[r²SCAN+D3(BJ)] Zn3HgSe4 in Amm2 (remark: doubtful: it includes the strain energy of another functional's geometry): energy of mixing from HgSe and ZnSe in the P42/mnm structure = 21.40 meV/atom